First-principles data

| crystal | space group | system | method | remark | result |
|---|---|---|---|---|---|
| CoCrP2 | P2_1/m | - | N12 | - | density of states within about 0.2 eV of the Fermi level 0.664 states/eV per atom |
| Ta2Nb5N7 | P-6m2 | C dopant on a N site (site 3 of 4), 4.76% C | hybrid DFT (HSE06) | - | calculated gap between filled and empty levels 0.000 eV |
| YMnVSi2 | I-4m2 | (100) surface, 5.7 Å film | PET-OMat-S (machine-learned potential) | - | surface energy 1.88 J/m² |
| In4GaP4As | I-4m2 | (100) slab, 4.1 Å film | DFT (PBEsol) | - | mean distance to the nearest neighbour 2.446 Å; distance between the film's outermost nuclei 3.262 Å; shortest distance between two atoms 2.285 Å |
| Ca2Pt4AuSn3 | P-4m2 | neutral Ca-on-Sn antisite defect (5-fold site), 30-atom cell, from the pure elements | MACE-MPA-0 (machine-learned potential) | - | formation energy 0.53 eV |
| Zr3Pd2In | P4/mmm | (110) slab, 4.4 Å film | hybrid DFT (HSE06) | - | calculated band gap 0.00 eV |
| trigonal BaSi2 | P-3m1 | W substituting for Ba, 1 in 9 | rev-vdW-DF2 | - | density of states within about 0.4 eV of the Fermi level 0.441 states/eV per atom |
| PtSe2Br2 | - | neutral missing Se atom in a sheet, 20-atom cell | DFT (r2SCAN) | doubtful | ionization energy 6.38 eV |
| Sc4TiN5 | I4/mmm | neutral Ti vacancy, 50-atom cell | SCAN+rVV10 | - | density of states within about 0.4 eV of the Fermi level 0.083 states/eV per atom |
| MgCeNi4 | F-43m | Li dopant on a Mg site, 1 in 8 | PET-OMat-S (machine-learned potential) | - | substitution energy 0.21 eV |
| MgAs2O6 | P-31m | (11-20) surface, 4.8 Å film | DFT (PBEsol) | - | electron affinity 5.74 eV |
| GaVO4 | Cmcm | - | hybrid DFT (HSE06) | - | volume 11.5 Å³ per atom |